DFT results

Calculations on H2 on Rh(211) with 2.8 preadsorbed CH2CHCH2 per nm² (1.07 nm² cell) with rev-vdW-DF2 (remark: an adsorbed state may be short-lived; it may split as it lands) yield a net Bader charge on the adsorbate of -0.01 e, a work function change on adsorption of -0.05 eV and a highest harmonic wavenumber of the adsorbate of 2244 cm-1.